First-principles data

ZnO, complex of a substitutional Ag impurity at the Zn site and a Zn vacancy defect (Ag$_{\mathrm{Zn}}$–Vac$_{\mathrm{Zn}}$), charge 0, spin 1/2, about Cs symmetry, nucleus: Zn with 4 O at 1.97 to 1.98 Å, 2.99 Å from the atom with the most spin | PBEsol on HSE06 geometries (remark: not a gapped ground state in this method; the isotropic part lacks core polarization) | isotropic ⁶⁷Zn hyperfine coupling a: -3.70 MHz | axial ⁶⁷Zn hyperfine coupling b (A∥ = a + 2b): -0.01 MHz